Simulation summary

crystal, space group, system, method, remark, density of states within about 0.4 eV of the Fermi level [states/eV per atom]
ordered Ta0.4Nb0.6N, "Amm2, orthorhombic", "C substitutional on N (C(N)) (site 1 of 3), dopant: C, 20%", DFT-PBE, doubtful, 0.320
Ta4Nb4C5P3, "Cm, monoclinic", -, LAK, -, 0.611
TiWN, P3m1, -, DFT-PBE, -, 0.434
rock-salt HfN, "Fm-3m, cubic", "neutral Hf-site vacancy (V(Hf)), 32-atom supercell", rVV10, -, 0.283